Calculated properties

Task: estimate the HSE06 result for monoclinic CaAgI$_2$Br [C2].
Answer: lowest ω$_{opt}$(Γ) (< 0 if imaginary) 14.88 cm⁻¹

Task: estimate the r2SCAN result for orthorhombic TaPt$_2$ [Cmcm] (uniaxially strained by +0.75% along [100]) (remark: without LO-TO splitting).
Answer: top zone-centre optical mode 178 cm⁻¹

Q: What does HSE06 give for rhombohedral BaMg$_2$As$_2$O$_8$ [R-3]?
A: The calculated energy band gap is 5.75 eV.

Q: What does PBEsol+SOC give for tetragonal Mn$_2$FeAl [P4/mmm]?
A: The electronic DOS in a window of about ±0.4 eV centered on the Fermi energy is 0.930 states/eV per atom, the largest on-site spin moment is 1.821 Bohr magnetons and the magnitude of the largest atomic orbital magnetic moment is 0.037 Bohr magnetons.